With scalar-relativistic MP2, we obtain for an isolated system of one neutral chromium atom and one neutral yttrium atom (collision: head-on, energy: CM frame, electronic state: lowest found) (remark: not checked against measurements; far from CCSD(T), as second order isn't enough) a distance of closest approach r0 at E = 10 eV of 1.419 Å and a distance of closest approach r0 at E = 30 eV of 1.245 Å.
Calculations on an isolated pair of neutral Xe and Ba atoms (lowest electronic state found, head-on collision, by centre-of-mass energy) with scalar-relativistic MP2 (remark: not checked against measurements) yield a distance of closest approach r0 at E = 1 eV of 2.917 Å, a distance of closest approach r0 at E = 3 eV of 2.546 Å, a distance of closest approach r0 at E = 10 eV of 2.150 Å, a distance of closest approach r0 at E = 30 eV of 1.791 Å, a distance of closest approach r0 at E = 100 eV of 1.394 Å and a distance of closest approach r0 at E = 300 eV of 1.053 Å.
Calculations on an isolated system of one neutral beryllium atom and one neutral iodine atom (collision: head-on, energy: CM frame, electronic state: lowest found) with scalar-relativistic CCSD(T) (remark: not checked against measurements) yield a distance of closest approach r0 at E = 1000 eV of 0.3783 Å and a distance of closest approach r0 at E = 3000 eV of 0.2352 Å.
Calculations on an isolated system of one neutral selenium atom and one neutral tantalum atom (collision: head-on, energy: CM frame, electronic state: lowest found) with scalar-relativistic r²SCAN (remark: not checked against measurements; lacks spin-orbit coupling, which matters here) yield a distance of closest approach r0 at E = 1 eV of 1.758 Å, a distance of closest approach r0 at E = 3 eV of 1.709 Å, a distance of closest approach r0 at E = 10 eV of 1.590 Å, a distance of closest approach r0 at E = 30 eV of 1.406 Å, a distance of closest approach r0 at E = 100 eV of 1.146 Å and a distance of closest approach r0 at E = 300 eV of 0.904 Å.
With scalar-relativistic CCSD(T), we obtain for an isolated system of one neutral neon atom and one neutral calcium atom (collision: head-on, energy: CM frame, electronic state: lowest found) (remark: not checked against measurements) a distance of closest approach r0 at E = 1 eV of 2.014 Å, a distance of closest approach r0 at E = 3 eV of 1.709 Å, a distance of closest approach r0 at E = 10 eV of 1.418 Å, a distance of closest approach r0 at E = 30 eV of 1.141 Å, a distance of closest approach r0 at E = 100 eV of 0.817 Å and a distance of closest approach r0 at E = 300 eV of 0.594 Å.
With scalar-relativistic LDA, we obtain for an isolated system of one neutral palladium atom and one neutral indium atom (collision: head-on, energy: CM frame, electronic state: lowest found) (remark: not checked against measurements) a distance of closest approach r0 at E = 1 eV of 1.883 Å, a distance of closest approach r0 at E = 3 eV of 1.814 Å, a distance of closest approach r0 at E = 10 eV of 1.664 Å, a distance of closest approach r0 at E = 30 eV of 1.467 Å, a distance of closest approach r0 at E = 100 eV of 1.208 Å and a distance of closest approach r0 at E = 300 eV of 0.955 Å.
With scalar-relativistic Hartree-Fock, we obtain for an isolated system of one neutral sodium atom and one neutral vanadium atom (collision: head-on, energy: CM frame, electronic state: lowest found) (remark: not checked against measurements) a distance of closest approach r0 at E = 1000 eV of 0.4119 Å and a distance of closest approach r0 at E = 3000 eV of 0.2579 Å.
Calculations on an isolated pair of neutral Li and Mn atoms (lowest electronic state found, head-on collision, by centre-of-mass energy) with scalar-relativistic ωB97M-V (remark: not checked against measurements) yield a distance of closest approach r0 at E = 1000 eV of 0.2584 Å and a distance of closest approach r0 at E = 3000 eV of 0.1469 Å.